Computed values

We ran DD-PBE0 on HSE06 geometries on the selenium-oxygen pair (Se$_{\mathrm{As}}$–O$_{\mathrm{As}}$) in zinc-blende gallium arsenide (F$\bar{4}$3m) (charge +1, spin 1/2, about Cs symmetry, nucleus: As with 4 Ga at 2.44 to 2.46 Å, 2.46 Å from the atom with the most spin, mean of 2 alike) (remark: this charge is never the stable one) and found that its C$_Q$(⁷⁵As) is 29.0 MHz and its Voronoi atomic spin population ρ is 0.082 electrons.